Simulation summary

crystal  symmetry  method  result
GaZnHf2Ge2  Immm, orthorhombic  r2SCAN  magnetic moment 0.0 μB per atom
BeCu3Mg3  P3m1, trigonal  PBEsol  atomic volume 14 Å3/atom
ZrTl4Te4(41-50) slab  R-3, rhombohedral  r2SCAN+rVV10  surface energy per unit area 0.2 J/m^2
As4S30  R3, rhombohedral  r2SCAN+rVV10  formation energy 0.0 eV atom⁻¹
BaGeN2(010) slab  Cmce, orthorhombic  r2SCAN  ionisation energy 2.0 eV
Mg3In2Cl8  P-3m1  r2SCAN+rVV10  volumetric mass density 2.78 g/cm³; cohesive energy per atom 3.45 eV atom⁻¹
PoTe15O48  R-3, rhombohedral  r2SCANh  formation energy -0.9 eV atom⁻¹
Nb2AgF12  P-1, triclinic  r2SCAN+rVV10  formation energy -3.0 eV atom⁻¹
Nb3Bi2Rb2CsO12  R-3m, rhombohedral  r2SCAN  magnetic moment 0.0 μB per atom
Ba40MoCBi15O15  Cm, monoclinic  r2SCAN+rVV10  volumetric mass density 6.05 g/cm³; decomposition energy (negative if stable) 133 meV atom⁻¹; cohesive energy per atom 4.27 eV atom⁻¹; DOS(E_F) 0.00 per eV per atom
MoBeN2  P63mc, hexagonal  r2SCAN  volumetric mass density 6.28 g/cm³; decomposition energy (negative if stable) -78 meV atom⁻¹; cohesive energy per atom 5.67 eV atom⁻¹
Al5Lu3O12  Ia-3d, cubic  HSE06  formation energy -3.4 eV atom⁻¹